First-principles data

Crystal & Case & Theory & Remark & Result \\
\hline
gaseous MoF4⁻ & quartet, anion of: molybdenum tetrafluoride & ωB97X-D3(BJ) & - & E$_{ZPE}$ 0.196 eV; min. harmonic vib. freq. 108 cm⁻¹; max. harmonic vib. freq. 593 cm⁻¹ \\
the gas-phase dissociative electron attachment e⁻ + SiMe2Et → SiMeEt⁻ + CH3 & - & r2SCAN-D4//ωB97X-D3(BJ) & not checked against measurements & thermochemical onset at 0 K 2.07 eV \\
splitting of a free SiF$_3$Cl molecule into neutral SiF$_2$Cl and F fragments & - & CCSD(T)//ωB97X-D3(BJ) & not checked against measurements & bond dissociation energy (BDE) at 0 K 6.97 eV \\
reaction CO2* → CO* + O* on Al/Ni-terminated NiAl(110) precovered with 8.5 CO per nm² & 0.94 nm² cell & harmonic transition-state theory on RPBE//rev-vdW-DF2 & the surface itself rearranges & log10 of the reverse rate constant in s⁻¹ at 300 °C, per site at unit coverages 1.1; log10 of the reactive sticking coefficient at 300 °C, neglecting site blocking by the layer -20.1 \\
L21 ScNi$_2$In & - & LAK & not checked against measurements & S$_F$, summed over both spins 33.0 Å⁻²; v$_F$ (Fermi-surface average) 5.25 ×10⁵ m/s; g(E$_F$), electronic density of states per atom at the Fermi level 0.597 states/(eV atom) \\
otherwise clean Si(001)-2×1 & band of the Si-H stretch of SiH bonded to three Si (2 modes per cell) at the reacting site before the step H* + H* → H2(g) (at the two atoms of one dimer (Si-H and Si-H)), 2.4 nm² cell & DFT (PBEsol) & not checked against measurements & infrared band strength per cell for out-of-plane polarisation 20 km/mol \\
amorphous InGaZnO_x (In/Ga/Zn molar ratio 1/3/6) & O atom (bonded to 2 Ga and 1 Zn; to 2 Ga and 2 Zn without the defect; 3.35 Å from the defect) at an O vacancy (charge +2; the missing O was bonded to 1 Ga and 2 Zn; nearest metals Ga at 1.8 Å, Zn at 2.6 Å, Zn at 3.0 Å, Zn at 3.3 Å and Zn at 3.5 Å) & r2SCAN meta-GGA & such values missed their lab check; a learned potential made the glass; includes a lasting rearrangement of the glass & ¹⁷O quadrupolar coupling constant C_Q 5.10 MHz; quadrupolar asymmetry 0.70 \\
the reaction Al(CH3CH(CH2)CH3)(Cp)* → Al(CH3CH(CH2)CH3)* + (Cp)* on Al-terminated γ-TiAl(110) & - & optB88-vdW//rev-vdW-DF2 & this method puts whole depositions too far uphill & reaction energy for separately adsorbed reactants and products -0.25 eV \\
AlMeCl2 adsorbed on bare α-Al2O3(0001) & coverage 0.73 per nm², intact & ωB97M-V//r2SCAN+rVV10 & not checked against measurements; counts from the monomer, though the vapour can be largely dimers & ΔE$_{ads}$ (negative means binding) -4.97 eV \\
the aqueous cleavage of the Si-O bond of Si(CH3)3-OSi(OH)3 (a cluster model of a silylated oxide or low-k film) by H2SO4 & 3 further explicit waters, etchant at 1 mol/L, its parts already together, direct path with no adduct & ωB97M-V/C-PCM//B3LYP-D4 & this method missed its lab check & maximum Gibbs energy rise from the reactants or any minimum to a later transition state at 25 °C 93.3 kJ/mol; log10(k$_{Eyring}$/s⁻¹) per bond at 25 °C with 1 mol/L pre-associated etchant -3.6 \\
MoCl$_5$ adsorbed on hydroxylated wurtzite ZnO(10$\bar{1}$0), with 3.0 terminal OH, 3.0 bridging OH and 3.0 H$_2$O per nm² & coverage 0.75 per nm², intact & RPBE-D3//r2SCAN+rVV10 & not checked against measurements; at best metastable, as a reacted form is lower in r2SCAN+rVV10; a bond of the surface opens & ΔE$_{ads}$ (negative means binding) -2.53 eV \\
electron-induced loss of a singly charged oxygen cation from gas-phase ReOCl leaving neutral ReCl and 2 free electrons & - & r2SCAN-D4//ωB97X-D3(BJ) & not checked against measurements; a ground state's spin is unsure & thermochemical onset at 0 K 20.81 eV \\